Task: estimate the r2SCAN+rVV10 result for the reaction [C11H19O2]* + HfCp(NMe2)3 → NMe2* + [C11H19O2]Hf(C5H5)(NMe2)2* (HfCp(NMe2)3 = (cyclopentadienyl)tris(dimethylamido)hafnium) at a full inhibitor layer of 2,2,6,6-tetramethyl-3,5-heptanedione (enol) (bound by Hthd + OH* → C11H19O2* + H2O; 1.4 per nm²), less one molecule per cell, on a-SiO₂ slab with 4.1 surface OH per nm² (simulation cell cross-section 1.45 nm²) (remark: not checked against measurements; an unconfirmed saddle; one patch of a glass that a learned potential made; the slab has a lower form).
Answer: transition-state energy relative to the separated reactants 1.73 eV and ΔE‡ (from the adsorbed state) 2.78 eV